PBEsol+D3 run on MgCdS2 [P-4m2], +3% biaxial strain in the (001) plane, other dimensions held finished: theoretical smallest direct gap = 1.933 eV
PBEsol run on B2 LuIr [Pm-3m] (remark: doubtful: the k-mesh, or the interpolation on it, may be too coarse) finished: DOS within ~0.2 eV of E_F = 0.200 states/eV per atom, mean Fermi speed = 2.328 10⁵ m/s
PBEsol run on Li2PdIn [F-43m] finished: elastic stiffness coefficient c44 = 43.76 GPa, Poisson's ratio (Hill) = 0.351
HSEsol run on O3-NaScO2 [R-3m] finished: theoretical smallest direct gap = 6.558 eV
LDA run on hexagonal TiB2 finished: DOS within ~0.2 eV of E_F = 0.127 states/eV per atom
LDA run on WRu2Al [Fm-3m] finished: B_0 = 293 GPa
PBE run on In2Ni [I4/mcm] (remark: doubtful) finished: DOS within ~0.2 eV of E_F = 0.462 states/eV per atom
PBE run on ZrSiC2 [P3m1], -4.5% biaxial strain in the (0001) plane finished: V/N = 12.8 Å3/atom